Computed values

| crystal | symmetry | method | result |
|---|---|---|---|
| SrOs₂F₁₁ | I4/mcm | r²SCAN | density-of-states mass of conduction electrons 30 m_0; conduction band effective density of states Nc at 300 K 4.1e+21 cm^-3; gap to the next-higher conduction band in the same spin channel 0.00 eV; E_CBM(opposite spin) − E_CBM 1.79 eV; hole mass 9.5 m_0; hole DOS effective mass 5.3 m_0 |
| CaMg(TeO₃)₂ | C2/c | r²SCAN | density-of-states mass of conduction electrons 3.7 m_0; conduction band effective density of states Nc at 300 K 1.8e+20 cm^-3; energy separation to the next conduction band 0.00 eV; hole mass 2.2 m_0; hole DOS effective mass 2.2 m_0; effective density of states for holes at T = 300 K 8.4e+19 cm^-3 |
| RbSbCl2F2 | P2/c | r²SCAN+rVV10 | density-of-states mass of conduction electrons 1.4 m_0; conduction band effective density of states Nc at 300 K 3.9e+19 cm^-3; energy separation to the next conduction band 0.87 eV; hole mass 2.2 m_0; hole DOS effective mass 4.6 m_0; effective density of states for holes at T = 300 K 2.5e+20 cm^-3 |
| Cs₃YSc₂Se₆ | C2/m | r²SCAN+rVV10 | density-of-states mass of conduction electrons 1.4 m_0; conduction band effective density of states Nc at 300 K 4e+19 cm^-3; energy separation to the next conduction band 0.35 eV; hole mass 0.71 m_0; hole DOS effective mass 1.4 m_0; effective density of states for holes at T = 300 K 4.1e+19 cm^-3 |
| BaGdCuTeSe₂ | Cmcm | r²SCAN+rVV10 | density-of-states mass of conduction electrons 0.78 m_0; conduction band effective density of states Nc at 300 K 1.7e+19 cm^-3; gap to the next-higher conduction band in the same spin channel 0.33 eV; hole mass 0.58 m_0; hole DOS effective mass 0.80 m_0; effective density of states for holes at T = 300 K 1.8e+19 cm^-3 |
| Li₂GaAlS₄ | I-4 | r²SCAN | density-of-states mass of conduction electrons 0.51 m_0; conduction band effective density of states Nc at 300 K 9.1e+18 cm^-3; energy separation to the next conduction band 0.11 eV; hole mass 1.2 m_0; hole DOS effective mass 1.3 m_0; effective density of states for holes at T = 300 K 3.8e+19 cm^-3 |
| C₁₂H₁₄N₄O₅ | P-1 | r²SCAN+rVV10 | density-of-states mass of conduction electrons 16 m_0; conduction band effective density of states Nc at 300 K 1.5e+21 cm^-3; energy separation to the next conduction band 0.01 eV; hole mass 9.9 m_0; hole DOS effective mass 9.1 m_0; effective density of states for holes at T = 300 K 6.9e+20 cm^-3 |
| CaAcPH₂ | Cmcm | r²SCAN | density-of-states mass of conduction electrons 0.59 m_0; conduction band effective density of states Nc at 300 K 1.1e+19 cm^-3; energy separation to the next conduction band 0.48 eV; hole mass 0.35 m_0; hole DOS effective mass 0.51 m_0; effective density of states for holes at T = 300 K 9.1e+18 cm^-3 |
| La2BiO5 | C2 | r²SCAN | density-of-states mass of conduction electrons 1.2 m_0; conduction band effective density of states Nc at 300 K 3.4e+19 cm^-3; energy separation to the next conduction band 2.43 eV; hole mass 5.0 m_0; hole DOS effective mass 6.9 m_0; effective density of states for holes at T = 300 K 4.6e+20 cm^-3 |
| WMo₂Se₄S₂ | P3m1 | r²SCAN+rVV10 | density-of-states mass of conduction electrons 1.1 m_0; conduction band effective density of states Nc at 300 K 3e+19 cm^-3; energy separation to the next conduction band 0.59 eV; hole mass 1.0 m_0; hole DOS effective mass 0.93 m_0; effective density of states for holes at T = 300 K 2.3e+19 cm^-3 |
| Ge3As2Te6 | R-3m | r²SCAN+rVV10 | density-of-states mass of conduction electrons 0.75 m_0; conduction band effective density of states Nc at 300 K 1.6e+19 cm^-3; energy separation to the next conduction band 0.00 eV; hole mass 0.20 m_0; hole DOS effective mass 0.28 m_0; effective density of states for holes at T = 300 K 3.7e+18 cm^-3 |
| La₃MgAlTe₇ | P6₃ | r²SCAN+rVV10 | density-of-states mass of conduction electrons 1.9 m_0; conduction band effective density of states Nc at 300 K 6.7e+19 cm^-3; energy separation to the next conduction band 0.00 eV; hole mass 0.82 m_0; hole DOS effective mass 1.4 m_0; effective density of states for holes at T = 300 K 4e+19 cm^-3 |
| Na₂LaBiSe₄ | P2/m | r²SCAN+rVV10 | density-of-states mass of conduction electrons 0.54 m_0; conduction band effective density of states Nc at 300 K 9.8e+18 cm^-3; energy separation to the next conduction band 0.88 eV; hole mass 0.55 m_0; hole DOS effective mass 0.70 m_0; effective density of states for holes at T = 300 K 1.5e+19 cm^-3 |
| Pb₂CdSnCl₈ | P2/m | r²SCAN+rVV10 | density-of-states mass of conduction electrons 1.4 m_0; conduction band effective density of states Nc at 300 K 4e+19 cm^-3; energy separation to the next conduction band 0.53 eV; hole mass 1.7 m_0; hole DOS effective mass 2.2 m_0; effective density of states for holes at T = 300 K 8.3e+19 cm^-3 |
| Gd₃O₄Cl | Cmcm | r²SCAN | density-of-states mass of conduction electrons 0.68 m_0; conduction band effective density of states Nc at 300 K 1.4e+19 cm^-3; gap to the next-higher conduction band in the same spin channel 0.28 eV; hole mass 3.3 m_0; hole DOS effective mass 3.4 m_0; effective density of states for holes at T = 300 K 1.5e+20 cm^-3 |
| NaDyP₂S₆ | P-1 | r²SCAN | density-of-states mass of conduction electrons 1.2 m_0; conduction band effective density of states Nc at 300 K 3.4e+19 cm^-3; energy separation to the next conduction band 0.33 eV; hole mass 2.1 m_0; hole DOS effective mass 4.7 m_0; effective density of states for holes at T = 300 K 2.5e+20 cm^-3 |